Calculated properties

## D022 Al3Ta(001)
r2SCAN results
surface formation energy: 2.22 J m-2

## Sn8AlZn7As16(114) (space group I-4)
r2SCAN results
surface formation energy: 0.61 J m-2

## alpha2-GaTi3(0001)
r2SCAN results
surface formation energy: 2.10 J m-2

## NiAs-type TiSb(10-12)
r2SCAN results
surface formation energy: 1.15 J m-2